DFT results

Q: What does DFT-PBE give for VTaO$_4$ (space group Cmmm) (+2.4% uniaxial strain along [001]) (remark: doubtful: the average over energy may be far from the value at the Fermi level itself, and can even change the other way)?
A: The average DOS within approximately ±0.2 eV of the Fermi level is 0.610 states/eV per atom.

Task: estimate the PBE+SOC result for NaCl-type YbTe.
Answer: average DOS within approximately ±0.2 eV of the Fermi level 1.202 states/eV per atom and average v$_F$ 1.027 10⁵ m/s

Q: What does DFT (r2SCAN) give for CoPt$_3$Ni$_2$Si$_3$ (space group P3m1)?
A: The average DOS within approximately ±0.2 eV of the Fermi level is 0.411 states/eV per atom, the spin polarisation in the vicinity of the Fermi level is -25.15 % and the largest local spin magnetic moment μ$_{spin}$ is 2.108 Bohr magnetons.

Q: What does DFT-PBEsol give for ordered CuIn$_{0.5}$Al$_{1.5}$ (space group Fmm2) (+2.25% shear strain between [001] and [010])?
A: The average DOS within approximately ±0.2 eV of the Fermi level is 0.346 states/eV per atom, the elastic strain energy is 1.313 meV per atom and the shear stress τ is 1.145 GPa.